Formula  Case  Method  Remark  Result
P42/nmc tetragonal HfO2, Y on 6.25% of cation sites, compensating O vacancies on 1.56% of O sites  coherent with the (001) plane of the polar phase at 0% biaxial strain, in its own most stable orientation, one SQS supercell (Hf30Y2O63)  r2SCAN+rVV10  not checked against measurements; the tetragonal cell is distorted, and is tetragonal only on average  theoretical bandgap (counting any defect levels) 4.91 eV
anti-aligned PtS2-on-GaS bilayer in the AbbA CbA registry  sites labeled bottom to top, uppercase for anions and lowercase for cations, strained to the same lattice parameter  optB86b-vdW  not checked against measurements  theoretical bandgap 1.43 eV
wurtzite AlN with 8.33% Ca on the cation sublattice and 8.33% O on the anion sublattice  fully relaxed, single Al44Ca4N44O4 SQS  HSE06 on r2SCAN+rVV10 geometries  this method missed its lab check  theoretical bandgap (counting any defect levels) 4.63 eV
P42/nmc tetragonal Hf0.5Zr0.5O2, Mg on 3.12% of cation sites, compensating O vacancies on 1.56% of O sites  coherent with the (111) plane of the polar phase at +1% biaxial strain, in its own most stable orientation, one SQS supercell (Zr16Hf15MgO63)  HSE06 on r2SCAN+rVV10 geometries  not checked against measurements; the tetragonal cell is distorted, and is tetragonal only on average  theoretical bandgap (counting any defect levels) 5.76 eV
perovskite-type SrTiO3  R3c phase, (110) film, biaxial strain of 0%  HSE06 on r2SCAN+rVV10 geometries  not checked against measurements; its symmetry isn't settled  theoretical bandgap 3.51 eV
polar orthorhombic (Pca21) HfO2 with Sc on 12.5% of the cation sites and Nb on 12.5% of the cation sites  fully relaxed, single Hf24Sc4Nb4O64 SQS  r2SCAN+rVV10  not checked against measurements  theoretical bandgap (counting any defect levels) 3.43 eV
wurtzite-structure AlN with 4.17% of its cation sites occupied by Cr  zero external stress, single Al46Cr2N48 SQS cell, lowest-lying free (unconstrained) switching path found, 48-f.u. cell  HSE06 on r2SCAN+rVV10 geometries  -  theoretical bandgap (at the transition state) 2.39 eV
sphalerite-type AlN with Cr occupying 16.7% of the cation sublattice  fully relaxed, single Al40Cr8N48 SQS  r2SCAN  the same calculation in HSE06 missed its lab check  theoretical bandgap (counting any defect levels) 0.16 eV